{"formula": "B2 AuMg", "case": "(110) surface, 18.7 Å thick film", "xc": "r2SCAN+D4", "remark": "doubtful: it includes the strain energy of another functional's geometry", "surface energy σ [J/m^2]": 1.02}
{"formula": "AgAl2CuO4", "sg": "P-6m2", "case": "V_Ag^{×}, supercell size: 32 atoms", "xc": "PBE", "remark": "doubtful", "net spin magnetic moment per cell [μB]": 0.061, "maximum spin magnetic moment on a single atom [μB]": 0.036}
{"formula": "AlAsMn2", "sg": "P2_1", "case": "(100) surface, 9.4 Å thick film", "xc": "PBE", "mean distance to the closest neighbouring atom [Å]": 2.427, "slab thickness between the outermost nuclei [Å]": 8.706, "smallest interatomic separation [Å]": 2.354}
{"formula": "ordered Ge0.875Si0.125", "sg": "C2/m", "case": "(001) surface, 8.0 Å film with H-terminated surfaces", "xc": "PBE", "VBM depth below vacuum [eV]": 4.10}
{"formula": "ordered GaTe0.5S0.5", "case": "two-dimensional (2D) nanosheet", "xc": "LDA", "remark": "doubtful", "VBM depth below vacuum [eV]": 5.75}
{"formula": "ordered Hf0.5Zr0.5S2", "sg": "P2/m", "xc": "PBE+D3(BJ)", "lattice parameter a [Å]": 5.731, "b-axis lattice constant [Å]": 3.620, "c-axis length [Å]": 6.265, "ρ [g/cm³]": 5.085, "mean distance to the closest neighbouring atom [Å]": 2.543, "conventional unit-cell parameter β [degrees]": 90.03}
{"formula": "GeMnPd", "sg": "P-62m", "case": "(10-10) surface, 4.1 Å thick film", "xc": "r²SCAN", "work function [eV]": 4.35}
{"formula": "C5NbTa2Ti2", "sg": "R3m", "xc": "r²SCAN", "D(E) averaged from about 0.4 eV below to about 0.4 eV above E_F [states/eV per atom]": 0.296}